## CoNi7 (Fm-3m, No. 225)
PBEsol results
largest spin moment on one atom: 1.692 μB
Poisson's ratio (Hill average): 0.291
longitudinal speed of sound in a polycrystal: 6.426 km/s
transverse speed of sound in a polycrystal: 3.490 km/s
elastic Debye temperature: 531.4 K

## HfS4Sn (P-3m1, No. 164), +1% biaxial strain in the (0001) plane
rev-vdW-DF2 results
theoretical smallest direct gap: 1.577 eV